Calculated properties

LiN3 (R-3m), (11-20) surface, 9.7 Å film by TM (remark: doubtful: it includes the strain energy of another functional's geometry) => γ_surf 0.3 J m⁻²
Hf2ZrO (110) surface (Pnna, #52), t_film = 9.4 Å by MS1 (remark: doubtful: it includes the strain energy of another functional's geometry) => γ_surf 2.1 J m⁻²
MgNi4Ga3 (R-3m), (10-10) surface, 5.9 Å film by HISS (remark: doubtful: it includes the strain energy of another functional's geometry) => γ_surf 1.7 J m⁻²
VW3 (110) surface (Fm-3m, #225), t_film = 6.6 Å by WC (remark: doubtful: it includes the strain energy of another functional's geometry) => γ_surf 3.6 J m⁻²